[r2SCAN meta-GGA] wurtzite tin carbide: calculated band gap = 1.24 eV
[r2SCAN meta-GGA] Ge2 Li1 N6 Na1 Si2 (No. 8): calculated band gap = 3.82 eV
[DFT (PBE)] (11-20) Cd1 Hg1 Se1 Te1 surface (No. 156), 9.1 Å thick film: calculated band gap = 1.12 eV
[optB88-vdW] As1 Br1 W1 (No. 186), free-standing 2D crystal, 2-layer: calculated band gap = 0.00 eV